Computed values

Q: What does r²SCAN+rVV10 give for TiNb2Cu12 (space group I4/m, No. 87) (remark: doubtful: it includes the strain energy of another functional's geometry)?
A: The energy of mixing from NbCu4 and TiCu4 in the I4/m structure is 4.170 meV/atom.